Within DFT (r2SCAN), an La atom inserted into amorphous WO3 (net charge +3, mean of the cells) (remark: a learned potential made the glass) is found to have a Bader charge of La (at the transition state of migration) of 2.33 e, a net spin moment (at the transition state of migration) of 0.0 μB, a distance from La to its nearest atom (at the transition state of migration) of 2.21 Å and a strain energy of the glass (at the transition state of migration) of 2.17 eV. Within r2SCAN ΔSCF on r2SCAN+rVV10 geometries, a C atom (in CH3; bonded to 3 H, and to Ti of the surface) of the adsorbed product of the step AlMe3 → AlMe2* + Me* on clean (100)-oriented TiN surface (adsorbate coverage of 0.86 per nm²) (remark: not checked against measurements; the program warned about the relaxation's electronic state; the product may have lower forms) is found to have a core-level C 1s binding-energy shift (relative to C bonded to 3 H and Al in gaseous AlMe3, after adding the adsorbate-free surface's work function) of -3.68 eV, an initial-state part of the C 1s shift (relative to C bonded to 3 H and Al in gaseous AlMe3, after adding the adsorbate-free surface's work function) of -1.14 eV and a final-state (screening) part of the C 1s shift (relative to C bonded to 3 H and Al in gaseous AlMe3, after adding the adsorbate-free surface's work function) of -2.54 eV. The reaction Si-N + HCl → Si-Cl + H-N of one molecule with one Si-N bond in Si-rich a-SiN:H with 13 at.% H (Si52N56H16 model) (one representative bond, length 1.75 Å, reacting Si center with 1 H and 3 N neighbors, departing N with 3 Si at 108° and 133° relative to the bond) was studied in transition-state theory on r2SCAN+rVV10 (remark: not checked against measurements; the glass is a bond-switching model; the highest of 2 saddles; no tunnelling or back reaction), where its log10 of the prefactor in s⁻¹ (including the zero-point term, 25 °C) equals 14.0, its log10 of the rate constant in s⁻¹ (once the molecule is beside the bond, 400 °C) equals 8.3, its log10 of the rate per bond in s⁻¹ (in equilibrium with the gas at 1 bar, 400 °C) equals -8.6, its log10 of the prefactor in s⁻¹ (including the zero-point term, 400 °C) equals 13.3, its log10 of the rate constant in s⁻¹ (once the molecule is beside the bond, 900 °C) equals 10.2 and its log10 of the rate per bond in s⁻¹ (in equilibrium with the gas at 1 bar, 900 °C) equals -2.6. Within LAK on r2SCAN geometries, a Ga atom (bonded to 4 O at 1.77 to 1.87 Å) in non-crystalline In-Ga oxide of metal composition In:Ga = 1:5 (quenched sample no. 6, free of defects) (remark: such values missed their lab check; a learned potential made the glass) is found to have a quadrupole coupling C_Q of ⁷¹Ga of -14.8 MHz. The reaction HF(g) → HF(surface, split or whole) on restructured fluorinated hexagonal-La2O3(0001) slab with F, after HF adsorption at 0.8 per nm² (1.20 nm² supercell) was studied in HSE06//r2SCAN+rVV10 (remark: not checked against measurements; a rebuilt layer, which a real surface needn't reach), where its mean reaction energy (from zero up to this coverage) equals -0.94 eV. Within rev-vdW-DF2, the reaction Ti(N(CH3)2)2Cl2* + H* → Ti(N(CH3)2)2Cl* + HCl* on Si-terminated C54-TiSi2(111) precovered with 13.9 H per nm² (supercell area of 1.36 nm²) (remark: the barrier may be too high, as the path starts above the reactants' lowest state; the surface itself rearranges; the layer rearranges into a higher form than its reference, and a lower one may exist; may include a further rebuilding of the surface) is found to have a Ti-Cl distance in the transition state (breaking bond) of 3.20 Å, a Cl-H distance in the transition state (forming bond) of 1.35 Å, a magnitude of the transition state's imaginary frequency (rigid slab) of 73 cm-1, a net Bader charge on the adsorbate in the transition state of 0.39 e and a zero-point correction to the forward barrier of -0.05 eV. Fe on the Zr site (Fe_Zr) in m-zirconium(IV) oxide (charge -2, spin 2, about C1 symmetry, nucleus: O with 3 Zr at 2.10 to 2.18 Å, 2.47 Å from the atom with the most spin) was studied in hybrid DFT (HSE06), where its net p spin on the atom (in its PAW sphere) equals 0.015 electrons. Hf on the Y site next to Al on the Y site (Hf_Y–Al_Y) in C-type yttrium sesquioxide (charge 0, spin 1/2, on the Y site with 6 O at a mean 2.28 Å and the Y site with 6 O at a mean 2.28 Å, about C1 symmetry, nucleus: O with 4 Y at 2.23 to 2.31 Å, 4.09 Å from the atom with the most spin) was studied in r2SCAN on HSE06 geometries, where its net spin on the atom (in its Voronoi cell) equals 0.075 electrons.